First-principles data

wurtzite AlN, Be_Al–Li_Al center, charge -1, spin 1, about C1 symmetry, nucleus: Al with 4 N at 1.85 to 1.92 Å, 3.09 Å from the atom with the most spin by r2SCAN on HSE06 geometries => net spin on the atom (in its Voronoi cell) -0.003 electrons